polar orthorhombic Hf0.5Zr0.5O2 (space group Pca2_1) with 12.5% of the cations replaced by Y and 12.5% by Ta, unstressed, a single quasi-random Hf12Zr12Y4Ta4O64 supercell, uniform P reversal in which polar and spacer layers trade places by PBEsol (remark: not checked against measurements; another path to the same state is lower) => ferroelectric switching barrier 73.4 meV per formula unit
polar orthorhombic (Pca21) Hf0.5Zr0.5O2 with Ba on 3.12% of the cation sites and compensating vacancies on 1.56% of the O sites, stress-free, one quasi-random Zr16Hf15BaO63 cell, uniform polarization reversal with the polar and spacer layers swapping roles by HSE06 on r2SCAN+rVV10 geometries (remark: not checked against measurements) => ferroelectric switching barrier 59.2 meV per formula unit
In-doped wurtzite GaN with In on 41.7% of cation sites, stress-free, one Ga28In20N48 SQS, homogeneous ferroelectric reversal along the path through the layered-hexagonal nonpolar reference by PBEsol (remark: not checked against measurements) => ferroelectric switching barrier 386.3 meV per formula unit, end-point energy difference of the switching path (final minus initial) at fixed dopant arrangement -0.3 meV per formula unit, spontaneous polarisation along c, taken as half the switched charge 121.8 μC cm⁻²
AlN (wurtzite), Ca content 16.7% and Hf content 16.7% of cation sites, stress-free, one Al32Ca8Hf8N48 SQS, homogeneous ferroelectric reversal along the path through the layered-hexagonal nonpolar reference by r2SCAN (remark: not checked against measurements) => ferroelectric switching barrier 172.2 meV per formula unit, end-point energy difference of the switching path (final minus initial) at fixed dopant arrangement -14.2 meV per formula unit, spontaneous polarisation along c, taken as half the switched charge 112.3 μC cm⁻²